DFT results

* Cu₂AgSbTe₄ [I4̄2m, tetragonal]: optB88-vdW density of states within about 0.4 eV of the Fermi level 0.357 states/eV per atom
* V₂TaTiGe₂ [P4mm, tetragonal], Zr incorporated on the Ta sublattice (Zr_Ta), sublattice concentration 1/4: MS-B86bl density of states within about 0.4 eV of the Fermi level 0.483 states/eV per atom
* RuTi₂ [P4/mmm, tetragonal], neutral vacancy on the Ti sublattice (V_Ti) (13-fold site), 24-site supercell: r2SCAN density of states within about 0.4 eV of the Fermi level 0.709 states/eV per atom
* Sc4ZnC2Bi [P-6m2]: r2SCAN density of states within about 0.4 eV of the Fermi level 0.527 states/eV per atom